First-principles data

With GGA-PBEsol, we obtain for AlN:Y (33.3 cat%), layered hexagonal structure with the layers fixed flat (stress-free, one quasi-random Al32Y16N48 cell) (remark: not checked against measurements) a unit-cell edge length a of 3.529 Å and a cell length c of 4.517 Å. Calculations on rhodium (Fm-3m) (under a constant hydrostatic pressure of 8 GPa) with RPBE yield a lattice parameter along the a axis of 3.814 Å. Experimentally, Rh (fcc, Fm-3m) at ambient pressure has a = 3.81 Å. With GGA-PBEsol, we obtain for AlN:Lu (16.7 cat%), layered hexagonal structure with the layers fixed flat (clamped to the wurtzite phase's (0001) plane at 0% biaxial strain, one quasi-random Al40Lu8N48 cell) (remark: not checked against measurements) a unit-cell edge length a of 3.214 Å and a cell length c of 4.546 Å. With r2SCAN+rVV10, we obtain for layered hexagonal (held flat) AlN with Sc on 25% of the cation sites, with the dopants filling adjacent basal planes in turn (stress-free, Al36Sc12N48 cell) a unit-cell edge length a of 3.431 Å and a cell length c of 4.187 Å. Calculations on La-doped ferroelectric orthorhombic ZrO2 (Pca2_1, 12.5% of cation sites) with charge-compensating vacancies on 3.12% of the O sites and the dopants successively filling adjacent cation planes perpendicular to the a axis (stress-free, Zr28La4O62 cell) with r2SCAN+rVV10 (remark: not checked against measurements; a more distorted form of the stress-free polar phase is lower) yield a unit-cell edge length a of 5.302 Å, a unit-cell parameter b of 5.148 Å and a cell length c of 5.149 Å. With r2SCAN+rVV10, we obtain for wurtzite GaN containing 66.7 at.% scandium relative to total cations (stress-free, one quasi-random Sc32Ga16N48 cell) a unit-cell edge length a of 3.549 Å and a cell length c of 4.637 Å. With r2SCAN+rVV10, we obtain for Mg/Zr co-doped rocksalt GaN with 12.5% Mg and 12.5% Zr on the cation sites (stress-free, one quasi-random Ga36Mg6Zr6N48 cell) (remark: not checked against measurements) a unit-cell edge length a of 4.288 Å. Calculations on Al3Ir (P6_3/mmc) with r²SCAN yield a lattice parameter along the a axis of 4.272 Å and a cell length c of 7.745 Å. Experiment gives it c = 7.756 Å (Na3As type). With GGA-PBEsol, we obtain for polar orthorhombic (space group No. 29) Hf0.5Zr0.5O2 co-substituted with Al (6.25% of cation sites) and Sc (6.25% of cation sites) plus compensating O-site vacancies (3.12% of O sites) (stress-free, one quasi-random Hf14Zr14Al2Sc2O62 cell) (remark: not checked against measurements; a more distorted form of the stress-free polar phase is lower) a unit-cell edge length a of 5.203 Å, a unit-cell parameter b of 5.028 Å and a cell length c of 5.035 Å. Calculations on rocksalt-structured GaN with substitutional Yb at a cation fraction of 16.7% (stress-free, one quasi-random Ga40Yb8N48 cell) with r2SCAN+rVV10 (remark: not checked against measurements) yield a unit-cell edge length a of 4.333 Å. Calculations on polar orthorhombic HfO2 doped with 6.25% Sc (cation-site basis) with both compensating (1.56%) and uncompensated (3.12%) vacancies on the O sites (stress-free, one quasi-random Hf30Sc2O61 cell) with LDA (remark: not checked against measurements) yield a unit-cell edge length a of 5.173 Å, a unit-cell parameter b of 4.971 Å and a cell length c of 4.992 Å. With r²SCAN, we obtain for rocksalt-structured Ga0.75Sc0.25N with substitutional Y at a cation fraction of 12.5% (stress-free, one quasi-random Ga30Sc12Y6N48 cell) (remark: not checked against measurements) a unit-cell edge length a of 4.433 Å. Calculations on rutile-phase TiO2 containing 2 Al in place of Ti and 1 vacant O site per 16 formula units (lowest arrangement found, (101) film strained 50% of the way to the lattice of IrO2, space group P1, the ideal rutile cell's axes) with GGA-PBEsol (remark: not checked against measurements; the rutile cell can't hold a distortion that may lower it; functionals give different space groups; for one orientation of the dopants) yield a unit-cell edge length a of 4.603 Å, a b lattice parameter of 4.526 Å, a unit-cell dimension c of 2.938 Å, a cell volume per formula unit of 30.60 Å^3 and a greatest deviation of any interaxial angle from 90° of 1.1 °. Calculations on rutile-phase TiO2 containing 2 Y in place of Ti and 1 vacant O site per 12 formula units (lowest arrangement found, stress-free, space group P1, the ideal rutile cell's axes a ≤ b) with r2SCAN+rVV10 (remark: not checked against measurements; the rutile cell can't hold a distortion that may lower it) yield a unit-cell edge length a of 4.682 Å, a b lattice parameter of 4.687 Å, a unit-cell dimension c of 3.084 Å, a cell volume per formula unit of 33.75 Å^3 and a greatest deviation of any interaxial angle from 90° of 4.3 °. Calculations on a zb-AlN supercell whose cation sublattice is 8.33% beryllium and whose anion sublattice is 8.33% oxygen (stress-free, one quasi-random Al44Be4N44O4 cell) with LDA (remark: not checked against measurements) yield a unit-cell edge length a of 4.311 Å. With GGA-PBEsol, we obtain for Al4Ca (I4/mmm) a lattice parameter along the a axis of 4.2968 Å and a cell length c of 11.2075 Å. Measurements on Al4Ca (I4/mmm) find a = 4.35, c = 11.07 Å (D1_3).